Fe$_{13}$Ir$_3$ (space group P4/mmm, no. 123) by r2SCAN => bulk modulus 206 GPa
TiMn$_2$Ga$_5$ (space group I4/mmm, no. 139), j: 0.6, double counting: fixed, bands: r2scan, kelvin: 600 by r2SCAN+DMFT at 600 K with J = 0.6 eV and a fixed double counting, paramagnetic, with an assumed rate for phonons => paramagnet's resistivity at 600 K by DMFT 174 μΩ cm, paramagnet's Seebeck coefficient at 600 K by DMFT 4 μV/K